First-principles data

HSE run on Zn2Pd4TiTa (Cmmm, No. 65) finished: energy of mixing from TiPd2Zn and TaPd2Zn in the I4/mmm structure = -27.29 meV/atom, Poisson's ratio (Hill average) = 0.329, longitudinal speed of sound in a polycrystal = 4.908 km/s, transverse speed of sound in a polycrystal = 2.475 km/s, elastic Debye temperature = 335.4 K